First-principles data

We ran MACE-MPA-0 (machine-learned potential) on Co3Pd (space group P-6m2) and found that its compression modulus is 190 GPa. We ran r2SCAN on Ge2SiC (space group Cm) and found that its lattice parameter a is 11.65 Å, its unit cell dimension b is 3.568 Å, its lattice parameter c is 6.268 Å, its ρ is 4.791 g/cc, its mean nearest-neighbor separation is 2.073 Å and its conventional unit cell angle β is 99.45 degrees.